Computed values

| crystal | symmetry | method | remark | result |
|---|---|---|---|---|
| Cu3Au-type VPt3 | - | r2SCAN meta-GGA | - | calculated band gap 0.00 eV |
| Zn2BeS3 | Cc | r2SCAN+rVV10 | - | formation energy -1.04 eV/atom |
| Rb2TeSe3 | P21/c | r2SCAN+rVV10 | - | shear modulus 7 GPa; Young's modulus 19 GPa |
| Cr2MnC2 | Pnma | r2SCAN meta-GGA | - | density 6.72 g/cm³; energy above competing phases 3 meV/atom; cohesive energy 5.11 eV/atom; states at Fermi level 0.38 per eV per atom |
| BaSr3B8S16 | P222 | r2SCAN meta-GGA | - | bulk modulus 47 GPa |
| Mg3Pd6Ga2Sb | I4/mmm | DFT (PBEsol) | - | calculated band gap 0.00 eV |
| Ag7MgAl7TcF32 | P1 | r2SCAN meta-GGA | - | volume 12.3 Å³/atom |
| Ag13Zn2 | P-1 | RPBE | −0.03 eV and +0.04 eV on other faces | adsorption energy of H less that of OH by RPBE 0.23 eV |
| InI | Fm-3m | HSE06 hybrid DFT | - | magnetic moment 0.00 μB/atom |
| Cs2Mo3Re3Sb3Se3 | P-6 | r2SCAN+rVV10 | - | bulk modulus 33 GPa |
| Mo2O3 | R-3c | r2SCANh | - | volume 10.7 Å³/atom |
| Ti5MoGa3 | P63/mcm | r2SCAN meta-GGA | - | shear modulus 75 GPa; Young's modulus 191 GPa |